First-principles data

With PBEsol, we obtain for the band of the bend of OH bonded to Si (mixed with the motion of the slab's own bonds; one mode per cell) at the reacting site before the step O-HfCl3* + H2 → O-HfHCl2* + HCl (earlier: HfCl4 binds at O-H and loses Cl as HCl) on hydroxylated α-cristobalite SiO₂(101) (single silanols, 4.9 OH/nm²) (computational cell 1.6 nm² in area) (remark: not checked against measurements; less sure, as it couples to atoms that were held; rough, from few k-points) an infrared intensity (per cell, summed over both in-plane directions) of 370 km/mol.